We ran GGA-PBEsol on LaS4Sc3 [Pm-3m, #221] and found that its B0 is 99 GPa.
We ran GGA-PBEsol on CSi3 [Imm2, #44] and found that its mean atomic volume is 14.7 Å³/atom.
We ran r2SCAN meta-GGA on HfNi5 [Cmmm, #65] (under biaxial strain of +3% in the (100) plane, other dimensions fixed) (remark: doubtful: the average over energy may be far from the value at the Fermi level itself, and can even change the other way) and found that its N(E) within ~0.2 eV of EF is 1.083 states/eV per atom.
We ran HSE06 hybrid DFT on CuO2 [Immm, #71] and found that its magnetization M is 0.33 μB per atom.
We ran rVV10 on Co2MoTaW2 [Fmm2, #42] and found that its N(E) within ~0.2 eV of EF is 0.987 states/eV per atom.
When SeZn [Fm-3m, #225] is calculated with RPA@r2SCAN, the total energy per atom referenced to the zinc-blende (B3) structure is 310.0 meV per atom.
We ran rVV10 on HfPtS2Se2 [C2/m] (remark: without LO-TO splitting) and found that its highest-frequency Γ mode without LO–TO splitting is 315 cm^-1.
We ran GFN1-xTB (tight binding) on Al4NP3 [Amm2] (-0.75% biaxial strain in the (001) plane) and found that its mean atomic volume is 19.2 Å³/atom.
When Cu2GaFeTe4 [I-4] is calculated with HSE06 hybrid DFT, the magnetization M is 0.38 μB per atom.
When Al2GaV3Zn6 [C2/m, #12] (P = 8 GPa) is calculated with WC, the calculated bandgap energy is 0.00 eV.
We ran GGA-PBEsol on ordered Ga0.25Al0.75As0.25Sb0.75 [R3m, #160] (uniaxially strained by +1.5% along [1-100]) and found that its lowest optical phonon frequency at Γ (imaginary shown as negative) is 38.92 cm^-1.
When PbHg2ZnS4 [R3m] is calculated with GGA-PBEsol, the conduction-band effective mass is 0.12 m0.
When B3InN3P [R3m, #160] is calculated with RPA@r2SCAN, the heat of formation is -0.18 eV atom⁻¹.
We ran GGA-PBEsol on Ca2Ge2NiRu [P-4m2, #115] (remark: without LO-TO splitting) and found that its highest-frequency Γ mode without LO–TO splitting is 269 cm^-1.
When MoNb3W4 [Cm, #8] is calculated with r2SCAN meta-GGA, the mean Mo–neighbor distance (8 nearest neighbors) is 2.773 Å and the mean Nb–neighbor distance (8 nearest neighbors) is 2.784 Å.
When ordered CoSi1.5Ge0.5 [Pn-3m, #224] is calculated with r2SCAN meta-GGA, the B0 is 186 GPa.
When ordered Ba2Sb0.5As0.5 [P4/mmm, #123] (in the Sr4SbAs lattice) is calculated with GGA-PBEsol, the ρλ product along [001] is 37.11 10⁻¹⁶ Ω m².
When BV [I41/amd, #141] is calculated with GGA-PBEsol, the N(E) within ~0.2 eV of EF is 0.334 states/eV per atom.
When Hf2PtS6 [P-3m1, #164] is calculated with HSE06+D3, the mean atomic volume is 21.3 Å³/atom.
We ran r2SCAN meta-GGA on CdSe6Zn5 [P-4m2, #115] and found that its mean atomic volume is 23.7 Å³/atom.
Measurements on Bi2O3 (P21/c) find a formation enthalpy of -573.9 kJ/mol, or -1.19 eV/atom. We ran vdW-DF2 on Bi2O3 [R-3c, #167] and found that its heat of formation is -1.41 eV atom⁻¹.
When Al3BN2P2 [P-4m2, #115] (+0.8% (001) biaxial strain) is calculated with DFT-LDA, the E(ε) − E(0) is 1.168 meV per atom and the average in-plane stress (σxx + σyy)/2 (tensile > 0) is 1.853 GPa.
We ran PBEsol+DMFT on Ca2PdRh [Fm-3m] and found that its calculated bandgap energy is 0.00 eV.
When ordered BeHgS0.5Te1.5 [Pmm2, #25] (-1% (001) biaxial strain) is calculated with HSE06 hybrid DFT, the first-shell Hg bond distance (max.) is 2.788 Å and the (001) out-of-plane strain is 1.027 %.